With DFT (LDA), we obtain for Janus PtSSe (#156) an avg. Fermi velocity vF of 4.059 10⁵ m/s.
With rSCAN, we obtain for AuGaNI (R3m) (remark: doubtful) an avg. Fermi velocity vF of 6.950 10⁵ m/s.
With rSCAN, we obtain for hcp Hf (P63/mmc) (remark: doubtful) an avg. Fermi velocity vF of 3.980 10⁵ m/s.
Calculations on hexagonal Ni2SSe (#187) ([1-100]–[0001] shear strain: +5.4%) with rSCAN yield an avg. Fermi velocity vF of 3.649 10⁵ m/s.